clean Ge(100)-p(2×2) with buckled dimers, surface Ge atom (bonded to 4 Ge, and to Ru of the adsorbate; 1.9 Å below the adsorbate-free surface's top heavy atom) beside intact adsorbed Ru(EtCp)2, coverage 0.78 per nm² by PBEsol ΔSCF on r²SCAN+rVV10 geometries (remark: its lab check passed, but had no case like this; partly dissociated, with a bond stretched by over 18%; a 3p hole stands in for the 3d one) -> E$_{B}$(Ge 3d5/2) (adsorbate-free surface E$_{vac}$ = 0, calibrated to one experimental line) 33.89 eV, Ge 3d5/2 core-level shift with respect to the substrate line 0.07 eV